Simulation summary

According to RPBE, O at a vacancy trap site in Co [Fm-3m] (FM order, CN(O–Co) = 5) has a lowest of the three local vibrational mode energies of O (host atoms fixed) of 31 meV, an O vibrational energy ħω (middle of three modes, frozen host lattice) of 56 meV and a highest vibrational mode energy ħω of O (host atoms fixed) of 56 meV. At the ωB97X-D3(BJ) level, the reactant complex of the gas-phase ligand exchange AlCl3 + Al(N(CH3)2)3 → Al(N(CH3)2)Cl2 + Al(N(CH3)2)2Cl (calculated as a singlet) shows a S<sub>rel</sub> (298 K, 1 bar, separated reactants as zero) of -160.1 J/(mol K), an internuclear distance R(Al–C) of the additional bond between the two reactant fragments of 2.54 Å, a bond order (Mayer) of the additional Al···C bonding interaction between the reactants of 0.24, an internuclear distance R(Al–H) of the additional bond between the two reactant fragments of 1.94 Å, a bond order (Mayer) of the additional Al···H bonding interaction between the reactants of 0.21 and a Hirshfeld charge of the first reactant fragment of -0.02 e. At the DD-RSH-CAM level, the Co interstitial (Co<sub>i</sub>) in monoclinic HfO<sub>2</sub> [P2<sub>1</sub>/c] (remark: a lower state may be missing; this method missed its lab check on levels) shows a FWHM at 300 K of the luminescence from hole capture by a centre of charge +1 of 0.65 eV. At the B2GP-PLYP-D3(BJ)//ωB97X-D3(BJ) level, the gas-phase dissociative ionization e⁻ + Sn(vinyl)3 → Sn(vinyl)2 + C2H3⁺ + 2 e⁻ (remark: not checked against measurements) shows a thermochemical reaction threshold ΔE(0 K) of 10.38 eV. According to r2SCAN+rVV10, diethyl disulfide adsorbed on methylated amorphous SiO2 (a model of SiOCH), with 2.8 Si-CH3 and 1.4 OH per nm² (1.45 nm² cell) (remark: one patch of a glass that a learned potential made; the slab may have a lower form) has a Δμ<sub>z</sub> of the cell on adsorption, with z along the outward normal and positive meaning positive end outward of 0.12 e Å, a zero-point energy correction to the adsorption energy of 0.03 eV and an adsorption entropy from harmonic vibrational frequencies at 250 °C and 1 bar of -171 J/(mol K). At the r2SCAN-D4//PBE0-D3(BJ) level, the gas-phase reaction InMe2(dmp) + H2O → InMe2(OH) + NMe2Pr (dmp: 3-dimethylaminopropyl) (remark: not checked against measurements) shows an enthalpy of reaction at 298 K of -10.1 kJ mol⁻¹. According to LAK on r2SCAN geometries, a Ga atom (neighbours O at 1.88, 1.89, 1.92, 2.02 and 2.30 Å; H at 1.90 Å; nearest metal Zn at 2.84 Å; 1.9 Å from the defect) at an O vacancy holding one H (charge 0; as H on metal; the missing O was bonded to 3 Ga; nearest metals Ga at 1.8 Å, Ga at 2.0 Å, Ga at 2.1 Å, Ga at 3.2 Å and Ga at 3.4 Å) in amorphous gallium zinc oxide with an atomic Ga:Zn ratio of 5:1 (remark: a learned potential made the glass; it may ionize in a larger cell; this form is never the stable one in HSE06) has a spin-up minus spin-down s-electron count in the atomic PAW sphere of 0.005 electrons, a p component of the local spin magnetization in the PAW sphere of 0.006 electrons and a d-projected spin population within the atomic PAW sphere of 0.001 electrons. At the DFT-PBEsol level, the band of the B-Cl stretch of Cl bonded to B and Ru (mixed with the Ru-B stretch of B bonded to two Cl and three Ru; one mode per cell) at the reacting site after the step BCl3 → BCl2* + Cl* on clean Ru(0001) surface (1.0 nm² surface cell) (remark: the product may have lower forms) shows an average length of the bonds undergoing the stretching vibration of 1.876 Å.